Formula; Symmetry; Functional; Density [g/cm³]; Mean distance to the nearest neighbour [Å]; Lattice constant a [Å]; Lattice constant b [Å]; Lattice constant c [Å]; Mean distance from the Ge site to its 4 nearest neighbours [Å]
Zr2HfGeO8; Amm2, no. 38; DFT (r2SCAN); 7.083; 1.957; 3.581; 6.885; 10.68; 1.894